First-principles data

compound  space group  case  method  remark  result
Pd3Cu3In2  Pmmm  Sn substituting for In, 1 in 8  r2SCAN+SOC  doubtful: it includes the strain energy of another functional's geometry  substitution energy 0.3 eV
CuPt<sub>2</sub>  -  (0001) thin film, about 13 Å thick, with Ni for the outermost Pt  PBEsol+DMFT  -  maximum PM-phase persistent d-shell moment 0.848 μ_B; maximum equal-time d-shell moment 1.048 μ_B; m*/m<sub>band</sub> 7.504
HfZr2Ga2  P4/mbm  -  r2SCAN meta-GGA  -  cell length a 7.266 Å; lattice parameter c 3.725 Å; ρ 8.450 g/cm^3; ⟨d<sub>NN</sub>⟩ 2.706 Å; closest atom–atom distance 2.553 Å
tetragonal PbSnCo  P4/mbm  -  r2SCAN meta-GGA  -  calculated energy band gap 0.0 eV
orthorhombic Pd<sub>3</sub>V<sub>2</sub>  Cmcm  -  GGA-PBEsol  -  mean density of states in a window of roughly ±0.2 eV centred on E<sub>F</sub> 1.288 states/eV per atom
monoclinic Al<sub>2</sub>Ga<sub>2</sub>PAs<sub>3</sub>  Cm  neutral gallium vacancy defect (v<sub>Ga</sub>) (site 3 of 3), 32-atom cell, from the pure elements  HSE06 hybrid DFT  doubtful: it includes the strain energy of another functional's geometry  formation energy E<sub>f</sub> 4.6 eV
tetragonal ordered Ir<sub>3</sub>Sn<sub>0.5</sub>Ge<sub>0.5</sub>  I-42m  -  GGA-PBEsol  -  cell volume per atom 15 Å3/atom
orthorhombic ordered GeS<sub>0.5</sub>Te<sub>0.5</sub>  Pmc2<sub>1</sub>  two-dimensional crystal, 2 layers  r2SCAN+rVV10  -  ⟨d<sub>NN</sub>⟩ 2.494 Å; separation of the outermost nuclei along the surface normal 8.295 Å; average interlayer spacing 5.603 Å
tetragonal Cr<sub>5</sub>Mo<sub>4</sub>  I4/mmm  neutral molybdenum vacancy defect (v<sub>Mo</sub>), 27-atom cell  r2SCAN meta-GGA  -  average outward relaxation of the first-neighbor shell around the defect -0.016 Å; largest displacement of a host atom 0.066 Å
cubic InYb  Pm-3m  neutral interstitial xenon (Xe<sub>i</sub>), 32-atom cell, from the pure elements  GGA-PBEsol  -  formation energy E<sub>f</sub> 6.3 eV
tetragonal V<sub>3</sub>Te<sub>2</sub>  I4/mmm  -  r2SCAN+D3(BJ)  -  calculated energy band gap 0.0 eV
Sc10Ga3As3  P-62m  Ge substituting for Ga, 1 in 6  rMS-RPBEl  doubtful: it includes the strain energy of another functional's geometry  substitution energy -0.8 eV